clean TiN(100), reaction MoO2Cl2 → MoO2Cl* + Cl* at a full inhibitor layer of hexafluoroacetylacetone (enol) (bound by Hhfac → C5HO2F6* + ½ H2; 2.8 per nm²), less one molecule per cell,, 1.78 nm² supercell / rev-vdW-DF2//r2SCAN+rVV10 (remark: not checked against measurements; its electronic state is in doubt) / transition-state energy relative to the separated reactants: -1.60 eV / ΔE‡ (from the adsorbed state): 0.65 eV / transition-state destabilization by the inhibitor (positive if raised), inhibited minus uninhibited surface at their respective best sites: 1.65 eV / energy change of reaction from isolated reactants to adsorbed products: -1.73 eV
clean Co(0001), reaction [C4H9O3P]H* + MoCl5 → [C4H9O3P]MoCl4* + HCl at a full inhibitor layer of butylphosphonic acid (bound by BuPO3H2 → PC4H10O3* + ½ H2; 5.4 per nm²), less one molecule per cell,, 1.47 nm² supercell / r2SCAN+rVV10 (remark: not checked against measurements; the top may be a constrained point on the way into the layer) / transition-state energy relative to the separated reactants: -0.49 eV
OH-terminated amorphous HfO2 (6.7 OH nm⁻²), reaction O-H* + HfCpCl3 → O-Hf(C5H5)Cl2* + HCl (HfCpCl3 = trichloro(cyclopentadienyl)hafnium) at a full inhibitor layer of aniline (bound by aniline + OH* → C6H6N* + H2O; 4.2 per nm²), less one molecule per cell,, 1.19 nm² supercell / rev-vdW-DF2//r2SCAN+rVV10 (remark: not checked against measurements; from a constrained structure, not a true saddle; one patch of a glass that a learned potential made; the true top may be higher) / transition-state energy relative to the separated reactants: 0.47 eV / ΔE‡ (from the adsorbed state): 1.10 eV / transition-state destabilization by the inhibitor (positive if raised), inhibited minus uninhibited surface at their respective best sites: 1.42 eV
clean Cu(111), reaction [C6H6N]* + Ta(NMe2)5 → NMe2* + [C6H6N]Ta(NMe2)4 (Ta(NMe2)5 = pentakis(dimethylamido)tantalum) at a full inhibitor layer of aniline (bound by aniline → C6H6N* + ½ H2; 5.4 per nm²), less one molecule per cell,, 1.48 nm² supercell / r2SCAN+rVV10 (remark: not checked against measurements; a surface atom is drawn up, over an unknown barrier; an inhibitor lifts off the surface, over an unknown barrier; from a constrained structure, not a true saddle; the products lie above the transition state) / transition-state energy relative to the separated reactants: 1.42 eV
OH-covered wurtzite CoO(0001) (5.7 bridging OH/nm²) as a model for the native oxide on Co, reaction C2H5O* + H2 → EtOH + H* at a full inhibitor layer of ethanol (bound by EtOH + OH* → C2H5O* + H2O; 5.7 per nm²), 1.40 nm² supercell / optB88-vdW//r2SCAN+rVV10 (remark: r2SCAN+rVV10 missed its lab check on layers' densities and losses; the reference surface relaxed to a lower form; this method nearly closes the oxide's gap) / transition-state energy relative to the separated reactants: 0.50 eV / energy change of reaction from isolated reactants to adsorbed products: 0.15 eV / reaction energy including product desorption, relative to the separated reactants: 1.01 eV / reaction energy from the separated reactants to the separated products, with the surface annealed: 0.86 eV / energy of desorption of the volatile product: 0.86 eV
(2×1)-O/W(110) with 1/2 ML of O at 3-fold sites, reaction Ru(EtCp)2 → C14H17Ru* + H* (by C-H scission, on the surface's metal atoms; Ru(EtCp)2 = bis(ethylcyclopentadienyl)ruthenium) at a full inhibitor layer of aniline (bound by aniline → C6H6N* + ½ H2; 3.5 per nm²), less one molecule per cell,, 1.70 nm² supercell / rev-vdW-DF2//r2SCAN+rVV10 (remark: not checked against measurements) / transition-state energy relative to the separated reactants: 0.34 eV / ΔE‡ (from the adsorbed state): 1.32 eV / transition-state destabilization by the inhibitor (positive if raised), inhibited minus uninhibited surface at their respective best sites: 0.59 eV / energy change of reaction from isolated reactants to adsorbed products: -0.67 eV
2×1 reconstruction of Si(100) with one NH2 and one H coadsorbed on each dimer and NH2 at the same end of every dimer in a row, reaction N-H* + HfCl4 → N-HfCl3* + HCl at a full inhibitor layer of butanethiol (bound by BuSH + NH2* → C4H9S* + NH3; 3.4 per nm²), less one molecule per cell,, 1.18 nm² supercell / HSE06-D3(BJ)//r2SCAN+rVV10 (remark: not checked against measurements; from a constrained structure, not a true saddle) / transition-state energy relative to the separated reactants: -0.12 eV / ΔE‡ (from the adsorbed state): 1.57 eV / transition-state destabilization by the inhibitor (positive if raised), inhibited minus uninhibited surface at their respective best sites: 0.47 eV
amorphous Al2O3 with 7.2 OH per nm², reaction O-[C3H9Si]* + ZnEt2 → O-ZnEt* + [C3H9Si]Et (ZnEt2 = diethylzinc) at a full inhibitor layer of (dimethylamino)trimethylsilane (bound by SiMe3(NMe2) + H* → SiC3H9* + C2H7N; 2.7 per nm²), 1.11 nm² cell / HSE06-D3(BJ)//r2SCAN+rVV10 (remark: not checked against measurements; one patch of a glass that a learned potential made; the slab has a lower form) / transition-state energy relative to the separated reactants: 1.26 eV / ΔE‡ (from the adsorbed state): 2.05 eV / energy change of reaction from isolated reactants to adsorbed products: -0.25 eV / reaction energy including product desorption, relative to the separated reactants: 0.46 eV